First-principles data

[transition-state theory on rev-vdW-DF2//r²SCAN+rVV10 (no better than guessing on published processes)] Si0.5Ge0.5(100)-(2×1), with one Cl on each dimer atom versus amorphous SiO2 with 4.1 OH per nm², initial uptake of SiHCl3 with no inhibitor, precursor at 10 Pa (remark: this method missed its lab check on sticking probabilities; first steps on ideal surfaces, not a film's selectivity; one patch of a glass that a learned potential made; the limits are for a further step that takes 1 s or no time; the slab has a lower form; this approach missed its lab check on selectivity; uptake on Cl-terminated SiGe may be too low): low end of the range for log10 of the rate of uptake on Cl-capped SiGe normalised to that on SiO2 at 400 °C = -19.1, low end of the range for log10 of the rate of uptake on Cl-capped SiGe normalised to that on SiO2 at 500 °C = -18.2, low end of the range for log10 of the rate of uptake on Cl-capped SiGe normalised to that on SiO2 at 600 °C = -17.5, high end of the range of log10 uptake rate ratios for Cl-capped SiGe over SiO2 at 400 °C = -7.5, high end of the range of log10 uptake rate ratios for Cl-capped SiGe over SiO2 at 500 °C = -6.4, high end of the range of log10 uptake rate ratios for Cl-capped SiGe over SiO2 at 600 °C = -5.5